compound & case & method & remark & result \\
\hline
gaseous SnMe3(Me-amd) & name: (N,N'-dimethylacetamidinato)trimethyltin & r2SCAN-D4//ωB97X-D3(BJ) & not checked against measurements; the ion is at best metastable & adiabatic electron affinity (anion optimises to a rearranged structure) -0.21 eV; vertical detachment energy of the rearranged anion 1.48 eV \\
Si(001)-(2×1):H surface (termination intact outside the sites involved) & band of the wag of GeH2 bonded to two Si (mixed with the twist of GeH2 bonded to two Si; one mode per cell) at the reacting site before the step Cl* + H* → HCl(g) (with one atom from each of two neighbouring top atoms that aren't dimerised (GeH-Cl and GeH-H); each site atom also has an outer H), computational cell 2.4 nm² in area & rev-vdW-DF2 & - & harmonic vibrational wavenumber ν̃ 558 cm^-1 \\
monoclinic zirconia & fluorine interstitial defect complexed with substitutional aluminum on the zirconium site, charge -2, on the O site with 3 Zr at 2.05 to 2.16 Å, atom: O with 1 Al at 1.83 Å, 2 Zr at 2.07 to 2.09 Å and 1 F at 2.39 Å, 1.8 Å from the defect & HSE06 ΔSCF on r2SCAN geometries & such values missed their lab check & ΔEB(O 1s) relative to the same site in the perfect lattice -0.34 eV; O 1s core-level binding energy shift relative to the average over O sites in the perfect crystal -0.59 eV \\
Hf in place of Ti at the 180° domain wall on (100) in tetragonal PbTiO3 & with a and b clamped to SrTiO3, charge 0, defect at (0.5, 0.5, 0.5) of the non-polar parent's cell, one defect per 65 Å² of wall & HSE06 on r2SCAN+rVV10 geometries & not checked against measurements & defect binding energy at the domain wall, where positive values favour binding 0.104 eV; absolute domain-to-domain energy difference of the defect 0.001 eV \\
two-layer vdW heterostructure stacked AbA CaC with WSe2 beneath H-MoSTe (Te-Mo-S from the bottom) & stacking listed bottom to top, anions in uppercase, layers strained to a common in-plane lattice constant & r2SCAN+rVV10 & not checked against measurements & E − E(AbA BcB) -5.38 meV per unit cell; interlayer gap Δz between the interfacial atomic planes 3.480 Å; electrostatic potential offset between vacuum plateaus (top minus bottom) -1419.0 mV; in-plane rigid-layer mode frequency 14.8 cm^-1; interlayer breathing frequency ωLB in the rigid-layer model 25.8 cm^-1; transferred electron density Δn (bottom layer → top layer) -3.92 ×10¹² cm⁻² \\
O vacancy near the interface of the (001) face of monoclinic HfO2 on amorphous SiO2 & 0.8 Å into monoclinic HfO2 from interface 2, site bonded to 2 Hf & TASK & one site in one model; the same calculation in HSE06 missed its lab check & effective U for charge state +1 0.59 eV; effective U for charge state 0 1.24 eV; effective U for charge state -1 0.50 eV \\
the aqueous cleavage of the Si-Ge bond of SiH2(GeH3)-GeH3 (a cluster model of SiGe) by H3PO4 & 3 further explicit waters, etchant at 1 mol/L, direct path with no adduct & PBE0-D3(BJ)/SMD//B3LYP-D4 & this method missed its lab check; the change with temperature is unreliable; ωB97M-V's barriers for Ge and SiGe are far above those from measured etch rates & log10 of the per-bond transition state theory rate in s⁻¹ at 80 °C in 1 M etchant -6.2; log10 of the per-bond transition state theory rate in s⁻¹ at 160 °C in 1 M etchant -4.5 \\
hydroxylated α-Al2O3(0001), with 15.3 bridging OH per nm² & reaction O-H* + O-Co(C5H5)* → (O)2Co* + CpH (later ligand exchange; following O-H* + CoCp2 → O-Co(C5H5)* + CpH; the grafted Co is bonded to one O and two OH of the surface), 1.37 nm² cell & HSE06-D3(BJ)//r2SCAN+rVV10 & not checked against measurements; the reference surface isn't in its lowest form; the surface rearranged as it relaxed & desorption energy of the volatile product 1.37 eV \\
N2* → 2 N* on Al/Co-terminated CoAl(110) & - & harmonic transition-state theory on optB88-vdW//rev-vdW-DF2 & the same calculation in rev-vdW-DF2 missed its lab check on barriers & log10 of the forward rate constant in s⁻¹ at 200 °C -9.7; log10 of the forward rate constant in s⁻¹ at 300 °C -5.9; log10 of the forward rate constant in s⁻¹ at 400 °C -3.2; log10 of the backward rate constant in site⁻¹ s⁻¹ at 300 °C and unit coverages -10.3; log10 of the reaction probability per gas-surface collision at 300 °C -14.0 \\
hexagonal wurtzite Al0.67Sc0.33N with a cation-site Be fraction of 2.08% and an anion-site O fraction of 2.08% & zero stress, single Al31Sc16BeN47O SQS, lowest-energy unconstrained switching path found, 48 f.u. reversed & PBEsol & not checked against measurements & energy barrier to polarisation reversal, ΔEb 59.1 meV per formula unit \\
electron-induced heterolytic dissociation GeCl2(NH3) → GeCl2⁻ + NH3⁺ in the gas phase & - & CCSD(T)//ωB97X-D3(BJ) & not checked against measurements & thermochemical threshold Eth(0 K) 9.54 eV \\
gas-phase dissociative ionization e⁻ + Si(O)MeF → Si(O)Me + F⁺ + 2 e⁻ & - & CCSD(T)//ωB97X-D3(BJ) & not checked against measurements & thermochemical threshold Eth(0 K) 23.77 eV \\